Calculated properties

With HSE06 hybrid DFT, we obtain for Sr on Hf's site next to interstitial F in monoclinic HfO2 (space group P21/c) (remark: Sr_Hf–F_i can rearrange into a lower defect; F_i can rearrange into a lower defect) a binding energy E_b for E_F at midgap (positive if bound) of 0.36 eV and a binding energy E_b for E_F at the CBM (positive if bound) of 0.36 eV.